First-principles data

| crystal | space group | system | theory | result |
|---|---|---|---|---|
| zirconium vanadium carbide (ZrV$_{2}$C$_{3}$) | I4/mmm, No. 139 | - | r²SCAN | C33 535.7 GPa; C44 169.0 GPa; polarization-averaged intraband plasma energy 4.905 eV; ħω_p,ab 4.788 eV; Drude plasma energy ħω_p along the c axis 5.131 eV; direction-averaged ρλ 8.668 10⁻¹⁶ Ω m² |
| NbGeSb | P4/nmm, No. 129 | - | rev-vdW-DF2 | cell volume per atom 19.8 Å³/atom |
| rock-salt MgS | Fm-3m | +3% uniaxial strain along [001] | PBEsol | Hill-averaged shear modulus G$_{H}$ 52.01 GPa; VRH-averaged elastic modulus E 125.8 GPa; elastic strain energy 5.804 meV/atom; uniaxial tensile stress (negative in compression) 3.447 GPa; polycrystalline Poisson's ratio ν (Hill average) 0.209 |
| niobium ruthenium silicide (NbRuSi) | F$\bar{4}$3m, No. 216 | - | MACE-MPA-0 (machine-learned potential) | Hill-averaged shear modulus G$_{H}$ 85.81 GPa; VRH-averaged elastic modulus E 230.2 GPa; C11 336.5 GPa; C12 194.8 GPa; C44 97.51 GPa; polycrystalline Poisson's ratio ν (Hill average) 0.341 |